First-principles data

At the rev-vdW-DF2 level, the band of the Hf-O stretch of OH bonded to Hf (mixed with the motion of the slab's own bonds; the highest in wavenumber of 3 such; one mode per cell) at the reacting site before the step Hf-O-H* + HfCl4 → Hf-O-HfCl3* + HCl (earlier: HfCl4 binds at O-H and loses Cl as HCl, then H2O replaces the grafted group's Cl with OH, releasing HCl (three times)) on α-cristobalite SiO2(101) with 4.9 single silanols per nm² (1.6 nm² cell) shows an average bond length for the stretching mode of 1.925 Å.

According to rev-vdW-DF2, the band of the C-H stretch of CH2 bonded to C and N (the lower in wavenumber of 2 such; 3 modes per cell) at the reacting site after the step Si-H* + Hf(NEtMe)4 → Si-Hf(NEtMe)3* + HNEtMe on Si(111):H with one H on every atop site (1.2 nm² cell) (remark: the product may have lower forms) has an average bond length for the stretching mode of 1.111 Å.